Cs2YbCdBi2 (P-4m2)
functional: r2SCAN+rVV10
nearest neighbours (Cd–Bi): 3.11 Å
nearest neighbours (Yb–Bi): 3.11 Å
nearest neighbours (Cs–Bi): 3.92 Å

rhombohedral AgPuF₆ (R3̄)
functional: r2SCAN+U
nearest neighbours (Pu–F): 2.08 Å
nearest neighbours (Ag–F): 2.35 Å

tetragonal Rb₆Mn₂CrCl₁₂ (I4/mmm)
functional: r2SCAN+U+rVV10
nearest neighbours (Cr–Cl): 2.45 Å
nearest neighbours (Mn–Cl): 2.50 Å
nearest neighbours (Rb–Cl): 3.23 Å

tetragonal Ta₃Fe (P4/mmm)
functional: DFT-r2SCAN
nearest neighbours (Ta–Fe): 2.70 Å
nearest neighbours (Ta–Ta): 2.84 Å